Computed values

Q: What does r2SCAN+rVV10 give for the band of the Si-Cl stretch of Cl bonded to Si (mixed with the motion of the slab's own bonds; 2 modes per cell) at the reacting site after the step SiH2Cl2(g) → SiH2Cl* + Cl* (at the two atoms of one dimer (bare Si and bare Si)) on H/Si(001)-(2×1) (fully covered apart from the reacting sites) (cell covering 2.4 square nanometres) (remark: the product may have lower forms)?
A: The mean length of the stretching bonds is 2.072 Å, the Cartesian force constant between the bond's two atoms (along the bond) is 13.8 eV/Å² and the share of the named motion in the band is 73 %.

Q: What does rev-vdW-DF2 give for the band of the O-H stretch of weakly hydrogen-bonded OH bonded to Si (the lower in wavenumber of 2 such; one mode per cell) at the reacting site before the step O-H* + O-MoCl4* → (O)2MoCl3* + HCl (earlier: MoCl5 binds at O-H and loses Cl as HCl) on amorphous SiO2 with 4.1 OH per nm² (1.5 nm² cell) (remark: one small patch, and a learned potential made the glass)?
A: The mean length of the stretching bonds is 0.985 Å.

Task: estimate the rev-vdW-DF2 result for the band of the C-H stretch of CH3 bonded to N (the lower in wavenumber of 2 such; 2 modes per cell) at the reacting site after the step N-H* + SiMe2(NMe2)2 → N-SiMe2(NMe2)* + HNMe2 on β-Si3N4(0001) with 6.0 NH2 and 6.0 NH per nm² (1.5 nm² cell) (remark: the product may have lower forms).
Answer: mean length of the stretching bonds 1.112 Å

Q: What does r2SCAN+rVV10 give for the band of the N-C stretch of CH2 bonded to C and N (mixed with the N-C stretch of CH3 bonded to N; skeletal bend at Hf bonded to Ge and three N; one mode per cell) at the reacting site after the step Ge-H* + Hf(NEtMe)4 → Ge-Hf(NEtMe)3* + HNEtMe on Ge(100)-(2×1), with one H on each dimer atom (1.3 nm² cell) (remark: the product may have lower forms)?
A: The mean length of the stretching bonds is 1.454 Å, the Cartesian force constant between the bond's two atoms (along the bond) is 19.2 eV/Å² and the share of the named motion in the band is 25 %.

Task: estimate the DFT (PBEsol) result for the band of the O-H stretch of OH bonded to Hf (2 modes per cell) at the reacting site before the step Mo(CO)6 → Mo(CO)5* + CO on hydroxyl-terminated monoclinic HfO₂(1̄11) with 2.3 terminal and 2.3 bridged OH per nm² (cell covering 1.3 square nanometres).
Answer: mean length of the stretching bonds 0.972 Å

Q: What does DFT (PBEsol) give for the band of the antisymmetric Mo-F stretch of F bonded to Mo (the lower in wavenumber of 2 such; 2 modes per cell) at the reacting site after the step O-MoF5* + H2O → O-MoF4(OH)* + HF (earlier: MoF6 binds at O-H and loses F as HF) on hydroxylated α-Al₂O₃(0001) (15.3 bridging OH/nm²) (cell covering 1.4 square nanometres) (remark: the product may have lower forms)?
A: The mean length of the stretching bonds is 1.894 Å.

Q: What does DFT (PBEsol) give for the band of the Al-N stretch of NH2 bonded to Al and Mo (mixed with the rock of NH2 bonded to Al and Mo; wag of NH2 bonded to Al; one mode per cell) at the reacting site after the step N-H* + MoO2Cl2 → N-MoO2Cl* + HCl on AlN(101̄0) slab with a single H adsorbed on every top-layer N and a single NH₂ on every top-layer Al (cell covering 0.9 square nanometres) (remark: the product may have lower forms)?
A: The mean length of the stretching bonds is 1.911 Å.